DFT results

* hexagonal ordered W0.5Mo0.5Se2 (P-6m2), tungsten vacancy: r2SCAN+rVV10 with HSE06 band edges (remark: further charges may be stable) number of unpaired spins in charge state +1 3